DFT results

ordered CdS0.5Se0.5 (P3m1) by r2SCAN => calculated energy band gap 1.1 eV
Ni5Pt4Fe2Mn (P4mm), point defect Au_Ni (next to 4 Fe, 4 Ni and 4 Pt), 20% Au doping by PBEsol => unit-cell parameter a 3.798 angstrom, c 10.82 angstrom, mean distance between the dopant and its 12 nearest neighbours 2.676 angstrom, lattice volume change on a per-atom basis 4.390 %
NbTiSi2(100) slab (Immm), 3.6 Å thick film by PW91 => electronic density of states near the Fermi level (within about 0.2 eV) 1.159 states/eV per atom
V2Ta2C3N (Fmm2) by MACE-MPA-0 (machine-learned potential) => bulk modulus B0 291 GPa